| Compound | Case | Theory | Remark | Oxygen-17 quadrupolar coupling C_Q [MHz] |
|---|---|---|---|---|
| low-density a-InGaZnO4 (ρ = 4.75 g/cm³) | O atom (bonded to 2 Ga and 1 Zn; 3.89 Å from the defect) at an O vacancy (charge 0; the missing O was bonded to 1 In, 1 Ga and 1 Zn; nearest metals In at 1.5 Å, Zn at 1.7 Å, Ga at 2.7 Å, Zn at 2.9 Å and Zn at 3.5 Å) | HSE06 on r2SCAN geometries | such values missed their lab check; a learned potential made the glass; includes a lasting rearrangement of the glass | -4.44 |